We ran binary-encounter-Bethe (BEB) theory on G0W0 levels//ωB97X-D3(BJ) on gaseous SiH2(CO) (name: carbonyldihydridosilicon) (remark: not checked against measurements) and found that its electron kinetic energy at the ionisation cross-section peak (E_peak) is 66 eV.

We ran DFT (r2SCAN) on Ni (space group Fm-3m) (in shear on (001) along [110], other stresses relaxed) (remark: the same calculation in PBEsol missed its lab check; in PBEsol an instability sets in before the peak) and found that its theoretical shear strength at the first true-stress peak is 19.2 GPa.

We ran r2SCAN molecular dynamics on one impact of a neutral 25 eV Ar atom on β-Si3N4(0001) (clean, reconstructed surface) (incident along the normal, aimed at a point 0.1 Å from the highest Si atom, on a line that passes 0.10 Å from Si 0.6 Å below the top and 1.66 Å from N at the top, slab at 0 K) (remark: not checked against measurements; one trajectory, not a mean) and found that its no. of slab bonds still broken at the end is 0.00.

When the initial complex of Al(C2H5)3 with SiCl(CH3)3 on the gas-phase ligand-exchange pathway to Al(C2H5)2Cl + Si(CH2CH3)(CH3)3 (singlet) is calculated with ωB97M-V//ωB97X-D3(BJ) (remark: not checked against measurements), the relative enthalpy at 298 K (vs. separated reactants) is -41.5 kJ mol⁻¹.

When the reaction Al(CH3)2Cl* → Al(CH3)2* + Cl* on Al/Ni-terminated NiAl(110) precovered with 22.4 Ni per nm² (0.94 nm² cell) is calculated with harmonic transition-state theory on r2SCAN+rVV10//rev-vdW-DF2 (remark: the same calculation in rev-vdW-DF2 missed its lab check on clean surfaces' barriers; the surface itself rearranges; may include the slab's own magnetism; the layer rearranges into a higher form than its reference, and a lower one may exist), the log10 of the reactive sticking coefficient at 300 °C is 0.0.

We ran LAK on r2SCAN geometries on Zn2SnO4 (P4122) with 12.5% Sb substitution for Sn (1.5×10²¹ cm⁻³) (periodic array of neutral dopants, at the undoped r2SCAN lattice, no spin-orbit coupling) (remark: not checked against measurements) and found that its EF − E_CBM of the pure host at equal electron concentration with a homogeneous compensating background charge is 1.366 eV.

We ran DFT (r2SCAN) on Ta substituting for Al at the coincidence interface of RuAl(110) with O-terminated α-quartz SiO2(0001) (substituting on the most compressed Al site, one solute atom per 1.26 nm², matched at 10:6 surface cells, rotated by 0°, SiO2 strained by 1.1% and -1%) (remark: not checked against measurements; an idealized interface, with no sites tried inside the SiO2; the partner has distorted; may not be fully relaxed; the host has moments that may be an artifact; the interface was relaxed in a higher electronic state) and found that its energy change on moving the solute from a substitutional site in bulk RuAl to the segregation site is 0.61 eV.

We ran RPBE on Ni diffusion along the Σ5 (210)[001] symmetric tilt grain boundary in fcc Rh (remark: the same calculation in r2SCAN missed its lab check) and found that its energy of the segregated solute minus that at its most stable site in bulk Rh is -0.19 eV.